Simulation summary

r²SCAN+rVV10 predicts that Ag2RbPSe3S (No. 8) has a mean Bader charge on rubidium atoms of 0.80 e, a mean Bader charge on silver atoms of 0.36 e, a mean Bader charge on phosphorus atoms of 0.80 e, a mean Bader charge on selenium atoms of -0.51 e and a mean Bader charge on sulfur atoms of -0.79 e. r²SCAN gives TcCdO4Cl (No. 12) an electron DOS effective mass of 6.2 m0, a conduction band effective density of states N_c at 300 K of 3.9e+20 per cm³, an energy separation between the two lowest conduction bands of 0.10 eV, a hole effective mass of 6.5 m0, a DOS effective mass m*_DOS (holes) of 7.3 m0 and a valence-band effective DOS at 300 K of 5e+20 per cm³. r²SCAN gives Pd7ScGe2 (No. 139) a compression modulus of 158 GPa. r²SCAN gives AgBaSi2 (No. 63) an interband imaginary permittivity ε″ at 3 eV of 13 and an interband imaginary permittivity ε″ at 5 eV of 8.0. r²SCAN+rVV10 gives CdHg2Te2Se (No. 36) a density of states at the Fermi level of 0.001 per eV per atom. r²SCAN gives IrNi5Fe2 (No. 55) a worst-axis ρ_0λ of 15.3 ×10⁻¹⁶ Ω m² and a current spin polarisation P of 64 %. r²SCAN predicts that Ba2AgAu4Ga3 (P-4m2) has a Ba 5d PDOS at E_F (states/eV/Ba atom) of 0.57, an Ag 4d PDOS at E_F (states/eV/Ag atom) of 0.043, an Au 5d PDOS at E_F (states/eV/Au atom) of 0.091, a Ga 4s PDOS at E_F (states/eV/Ga atom) of 0.054 and a Ga 4p PDOS at E_F (states/eV/Ga atom) of 0.80. r²SCAN gives Ga3Co4Nb (No. 166) a modulus of rigidity of 81.9 GPa, a Young's modulus of elasticity of 214 GPa, a Poisson's ratio ν of 0.31, a crystal density of 9.03 g/cm^3, a bulk modulus (K) of 185 GPa and a universal anisotropy index A^U of 0.35. r²SCAN predicts that BaNi2Ga5 (Immm) has a 44 component of the elastic stiffness tensor in Voigt notation of 40.6 GPa, a 55 component of the elastic stiffness tensor in Voigt notation of 44.4 GPa and a 66 component of the elastic stiffness tensor in Voigt notation of 65.3 GPa. r²SCAN+rVV10 predicts that Sr2TlNaCl6 (No. 146) has a mean Bader charge on sodium atoms of 0.89 e, a mean Bader charge on thallium atoms of 0.74 e, a mean Bader charge on strontium atoms of 1.63 e and a mean Bader charge on chlorine atoms of -0.82 e. r²SCAN predicts that InPd14Te (No. 123) has a mean atomic volume of 15.6 Å3/atom. r²SCAN gives Pt6Fe2B (No. 225) a mean Bader charge on iron atoms of 1.02 e, a mean Bader charge on platinum atoms of -0.43 e and a mean Bader charge on boron atoms of 0.56 e. r²SCAN+rVV10 predicts that La6P5S (No. 12) has a mean Bader charge on lanthanum atoms of 1.70 e, a mean Bader charge on phosphorus atoms of -1.75 e and a mean Bader charge on sulfur atoms of -1.43 e. r²SCAN predicts that HfNi2Si2 (P4/nmm) has a modulus of rigidity of 70.7 GPa, a Young's modulus of elasticity of 189 GPa, a Poisson's ratio ν of 0.34, a crystal density of 8.80 g/cm^3, a bulk modulus (K) of 192 GPa and a universal anisotropy index A^U of 1.5. r²SCAN predicts that Pt5Fe2Mn (No. 65) has a mean Bader charge on manganese atoms of 0.99 e, a mean Bader charge on iron atoms of 0.93 e and a mean Bader charge on platinum atoms of -0.57 e. r²SCAN+rVV10 shifted to the HSE06 gap predicts that C12H20O5 (C2) has a refractive index at 589 nm approximately along c* of 1.57, a real part of the refractive index for E ∥ b at 589 nm of 1.64 and a n (λ = 589 nm, E at 6° to a) of 1.68.